First-principles data

- tetragonal Nd2MoO6 (space group I41/acd): r²SCAN E_form -3.1 eV/atom
- silicon clathrate V: r²SCAN E_form 0.1 eV/atom